Computed values

compound; space group; case; theory; remark; result
a-InGaZnO (In:Ga:Zn = 4:2:3); -; "O atom (bonded to 1 In, 2 Ga and 1 Zn; 3.28 Å from the defect) at interstitial H (charge -1; as a hydroxyl; nearest metals Zn at 2.4 Å, Ga at 2.5 Å, Zn at 3.0 Å, In at 3.2 Å and Ga at 3.3 Å)"; r2SCAN meta-GGA; "such values missed their lab check; a learned potential made the glass; it may ionize in a larger cell; metals trap two of the electrons, and in HSE06 such forms are almost never as stable as charge +1; includes a lasting rearrangement of the glass"; "¹⁷O quadrupolar coupling constant C_Q -2.40 MHz; asymmetry ηQ of the quadrupole coupling tensor 0.61"
amorphous InGaZnO₄ cooled from the melt at 3 K/ps; -; "In atom (neighbours O at 2.02, 2.08, 2.29 and 2.53 Å; nearest metal Zn at 3.23 Å; 2.04 Å from the defect) with the most spin in its sphere at an O vacancy (charge +1; the missing O was bonded to 2 In and 1 Zn; nearest metals In at 2.0 Å, In at 2.1 Å, Zn at 2.1 Å, Ga at 2.9 Å and Zn at 3.4 Å)"; LAK on r2SCAN geometries; "a learned potential made the glass; this form is never the stable one in HSE06"; "local s spin magnetization inside the PAW sphere 0.115 electrons; p-projected spin density integrated over the atomic PAW sphere 0.067 electrons; d-orbital spin population in the atom's PAW sphere -0.001 electrons"
CCCHO(ads) → CCCO(ads) + H(ads) on the Cu(111) surface; -; -; optB88-vdW//rev-vdW-DF2; the same calculation in rev-vdW-DF2 missed its lab check; energy barrier for the surface reaction from the adsorbed initial state 1.17 eV
amorphous In-Zn mixed oxide with a molar In-to-Zn ratio of 1:1; -; "In atom (neighbours O at 2.08, 2.14, 2.15, 2.17 and 2.24 Å; nearest metal In at 3.16 Å; 2.18 Å from the defect) at an O vacancy (charge +1; the missing O was bonded to 4 In; nearest metals In at 1.9 Å, In at 2.2 Å, In at 2.7 Å, In at 2.7 Å and Zn at 3.1 Å)"; LAK on r2SCAN geometries; "a learned potential made the glass; it may ionize in a larger cell; this form is never the stable one in HSE06"; "local s spin magnetization inside the PAW sphere 0.014 electrons; p-projected spin density integrated over the atomic PAW sphere 0.011 electrons; d-orbital spin population in the atom's PAW sphere 0.005 electrons"
amorphous SiO₂ surface bearing 4.1 OH groups per nm²; -; PCl3 adsorbed, 1.45 nm² surface unit cell; r2SCAN+rVV10; "not checked against measurements; one patch of a glass that a learned potential made; the slab has a lower form"; energy change on adsorption of the intact molecule (negative if bound) -0.63 eV
aqueous cleavage of the Si-H bond of Si(BH3⁻)(SiH3)(OH)-H (a cluster model of silicon with boron) by HF2⁻; -; 3 additional explicit water molecules, 1 M etchant, direct pathway without adduct formation; LC-ωPBE-D3(BJ)/SMD//B3LYP-D4; "this method missed its lab check; continuum solvation is poor at so high a charge"; "maximum Gibbs energy rise from the reactants or any minimum to a later transition state at 25 °C 102.6 kJ mol⁻¹; common logarithm of the transition-state theory (TST) rate per bond per second in 1 molar etchant at 25 °C -5.2"
HfZrO4; P21; interstitial Na, an ordered alloy; r2SCAN with HSE06 band edges + a polaron self-interaction correction; "the carriers may be the host's own; a lower state may be missing"; "zero-phonon line energy E_ZPL for capture of a hole by the defect with charge 0 4.89 eV; structural relaxation energy after a defect of charge 0 captures a hole 1.02 eV; mean phonon energy of the q → q + 1 hole-capture transition with q = 0 62 meV; lower bound on the Huang–Rhys factor S for hole capture in charge state 0 16.5; classical activation barrier to radiationless hole capture at a centre of charge 0 3.67 eV; photoluminescence linewidth at 300 K for recombination of a valence-band hole with the defect in charge state 0 0.65 eV"
oxygen interstitial close to the amorphous HfO₂/amorphous InGaZn₄O₇ interface; -; 2.8 Å into the amorphous InGaZn4O7 from interface 1, bonded to 1 In + 1 O + 1 Zn at charge +1, bonded to 1 Ga + 3 Zn at charge -2; HISS; "one site in one model; the same calculation in HSE06 missed its lab check"; (+1/0) charge transition level above the VBM of amorphous InGaZn₄O₇ 1.29 eV
dissociative electron attachment to gas-phase RuF₂(CO)₂ yielding F⁻ and RuF(CO)₂; -; -; r2SCAN-D4//ωB97X-D3(BJ); "not checked against measurements; a ground state's spin is unsure"; Eth (thermochemical, 0 K) 0.18 eV
GaN; No. 216; Sc_Ga at the (111) intrinsic stacking fault, charge state 0; r2SCAN meta-GGA; not checked against measurements; "E_seg at the site nearest the fault plane, negative for binding -0.096 eV; Δγ per 1% of sites (dilute random solution estimate) -4.0 mJ/m²"
ZnO; -; Sn substitutional on Zn (Sn_Zn), charge state +2; HSE06 hybrid DFT; -; "radial distance R of the 3 nearest O atoms from Sn 1.96 Å; stretching force constant between tin and each of its 3 nearest oxygen atoms 16.4 eV/Å²; 4th shortest Sn–O interatomic distance 1.98 Å; Sn–O stretching force constant for the 4th nearest O atom 15.2 eV/Å²"
gaseous ZnMe(OSiMe3)⁻; -; doublet, anion of: methyl(trimethylsiloxo)zinc; ωB97X-D3(BJ); the ion is at best metastable; "Zn–C distance (center to ligand) 2.041 Å; d(Zn–O) 1.929 Å; angle subtended at Zn by C and O 120 degrees"
transition state for formation of Ti(SiCl₃)Cl₃ and HCl from TiCl₄ and SiHCl₃ by homogeneous vapor-phase silylation; -; on the S = 0 spin surface; ωB97X-D3(BJ); -; "bond-breaking Ti···Cl distance 2.47 Å; Mayer bond order (MBO) of the Ti–Cl bond being broken 0.63; bond-breaking H···Si distance 1.94 Å; Mayer bond order (MBO) of the H–Si bond being broken 0.17; bond-forming Ti···Si distance 2.73 Å; MBO(Ti···Si) for the bond being formed 0.69"
B- and P-doped silica glass with B:P:Si = 3:2:14 (simulated as Si₂₈B₆P₄O₇₅); -; one HF molecule, one amorphous cell, at the diffusion path's bottleneck, nearest atom 2.22 Å from its center in the gas-free matrix, minimum penetrant–matrix distance H–O 2.35 Å; rev-vdW-DF2 on r2SCAN+rVV10 geometries; "not checked against measurements; the glass is a bond-switching model; for the intact gas, which may also react with the glass"; "permeation energy barrier ΔE_perm (top of the easiest pathway through the glass, with the free gas as zero) -0.02 eV; percolation barrier for diffusion through the glass, measured from the deepest site 0.51 eV"
clean Si(001)-2×1; -; "reaction PH3(g) → PH2* + H* (dissociative adsorption; PH2 goes to the Si atom and H to the P atom) at the two atoms of one dimer (bare Si and bare P), 2.36 nm² cell"; HSE06-D3(BJ)//r2SCAN+rVV10; "r2SCAN+rVV10 missed its lab check on barriers; a lower path may exist; its electronic state is in doubt; the adsorbed state is at another site"; activation barrier from the adsorbed state 1.20 eV
zinc-blende AlP; -; H substitutional on P (H_P), charge state +2, H relaxed off-center; r2SCAN meta-GGA; -; off-center displacement of H 0.85 Å